{"compound": "monoclinic zirconia", "space_group": "P2₁/c", "system": "F_O-N_O complex, charge -1, spin 1/2, on the O site with 4 Zr at a mean 2.21 Å and the O site with 3 Zr at a mean 2.09 Å, about C1 symmetry, nucleus: O with 4 Zr at 2.14 to 2.27 Å, 3.87 Å from the atom with the most spin", "method": "DD-PBE0 on HSE06 geometries", "isotropic part of the ¹⁷O hyperfine tensor [MHz]": -0.75, "electron–nuclear dipolar coupling constant T for ¹⁷O (A∥ = A_iso + 2T) [MHz]": -3.38, "¹⁷O quadrupolar coupling constant C_Q [MHz]": -0.69, "site spin magnetisation (Voronoi-cell integration) [electrons]": 0.036}
{"compound": "the aqueous oxidation of the Ge-Si bond of GeH(OH)2-SiH3 (a cluster model of SiGe) by H2O2 with HCl", "system": "3 further explicit waters, etchant at 1 mol/L, its parts already together, multistep oxidation", "method": "r²SCAN-D4/SMD//B3LYP-D4", "remark": "this method missed its lab check; the change with temperature is unreliable; ωB97M-V's barriers for Ge and SiGe are far above those from measured etch rates", "log10 k (Eyring, per bond, k in s⁻¹, 80 °C, 1 M preassociated etchant)": 2.1}
{"compound": "lone Ta ad-atom directly on MgO(100), with no layer in between", "method": "rev-vdW-DF2", "remark": "the same calculation in r2SCAN+rVV10 missed its lab check on metal adatoms; functionals disagree on its spin", "adatom binding energy relative to the free atom (negative = bound) [eV]": -1.903}
{"compound": "SiO2 on the polar faces of 4H-SiC", "system": "Si atom (bonded to 4 C at 1.84 to 1.88 Å; bonded to the added C; 5.8 Å into the 4H-SiC from the interface at the Si face (0001) of 4H-SiC) at interstitial C (charge +1; spin moment 1 μB; 6.8 Å into the 4H-SiC from the interface at the Si face (0001) of 4H-SiC) in a stack", "method": "r²SCAN ΔSCF on HSE06 geometries", "remark": "atoms' shifts narrowly missed their lab check; one small model of the interface; the mean of any spin-split line; the frozen core made Si's shifts 12% too large in test molecules", "change in the same atom's Si 2p binding energy on introducing the defect [eV]": 0.48}